Simulation summary

At the DFT-PBE level, CsRbSnBr2Cl4 [I-4m2] (+1.5% shear strain between [100] and [001]) (remark: doubtful: the differences between the cells may be largely numerical noise or rounding) shows a mh* (harmonic average over directions) of 1.574 mₑ.